Calculated properties

[DFT (PBEsol)] TiAuAl [P-6m2, no. 187]: stiffness matrix element C13 = 82.42 GPa, stiffness matrix element C33 = 203.2 GPa, stiffness matrix element C44 = 62.28 GPa, Hill-averaged Poisson ratio = 0.298, v_L (polycrystal) = 4.996 km s⁻¹, transverse wave speed c_T in a polycrystalline solid = 2.682 km s⁻¹
[r2SCAN meta-GGA] antiperovskite Co3PdN, substitutional nickel on the palladium site, 1 in every 8 substituted: substitutional energy = 0.42 eV
[HSE06 hybrid DFT] YSc6N7 [Immm, no. 71]: calculated largest energy gap near the Fermi level = 0.926 eV, calculated E_LUMO − E_HOMO = 0.926 eV
[DFT (PBEsol)] La4SbP2Se [P2/m, no. 10], neutral phosphorus self-interstitial, periodic cell with 32 atoms: DOS near E_F (about ±0.4 eV) = 0.346 states/eV per atom
[DFT (PBEsol)] Ba6PtAs2 [C2/m, no. 12], (0 1 0) facet, 4.6 Å thin film: specific surface energy = 0.45 J m⁻²
[PBEsol+U] HNiOF [R3m, no. 160], substitutional palladium on the nickel site, 1 in every 7 substituted: net magnetic moment of the simulation cell (spin only) = 14 μB, largest on-site spin moment = 1.759 μB
[DFT (PBEsol)] BeHgS2 [Pmn2_1, no. 31]: ΔE_f = -0.59 eV atom⁻¹
[PET-MAD-S 1.6 (machine-learned potential)] Ti5WZn2 [I4/mmm, no. 139], (1 0 0) facet, 11.3 Å thin film: specific surface energy = 2.10 J m⁻²
[DFT (PBEsol)] Ni3Si [Pm-3m, no. 221], substitutional rhodium on the nickel site, 1 in every 24 substituted: substitutional energy = 0.30 eV
[TM] RaSrHfSnO6 [F-43m, no. 216], substitutional yttrium on the radium site, 1 in every 4 substituted (remark: doubtful: it includes the strain energy of another functional's geometry): substitutional energy = 2.28 eV
[BEEF-vdW] ZrNbTe4 [P-3m1, no. 164]: DOS near E_F (about ±0.4 eV) = 0.525 states/eV per atom
[r2SCAN meta-GGA] FeCo4Ni [P3m1], (11-20) surface, 3.7 Å film (remark: doubtful: the cells may differ in a second way, such as a distortion that only some of them made, so their differences needn't come from the stated change): average distance from each atom to its closest neighbor = 2.348 Å, film thickness (nucleus to nucleus) = 2.494 Å
[PET-OMat-S (machine-learned potential)] Ti4AuZn [P4/mmm]: ΔE_f = -0.28 eV atom⁻¹
[r2SCAN meta-GGA] La3HfSb5 [P6_3/mcm, no. 193], substitutional zirconium on the lanthanum site, 1 in every 12 substituted: substitutional energy = 2.32 eV
[r²SCAN+SOC] PtPd5GeSi2 [Amm2, no. 38], substitutional cadmium on the palladium site (site 3 of 3), 1 in every 20 substituted: DOS near E_F (about ±0.4 eV) = 0.192 states/eV per atom
[HSE06 hybrid DFT] MgSc2Se [R-3m, no. 166], (11-20) facet, 9.0 Å thin film: DOS near E_F (about ±0.2 eV) = 0.576 states/eV per atom